Computed values

* rhombohedral antimony telluride, Be_Sb defect: hybrid DFT (HSE06) distance from the Be atom to its nearest neighbour, Te (charge -1) 2.39 Å, displacement of the Be atom from the lattice site (charge -1) 1.04 Å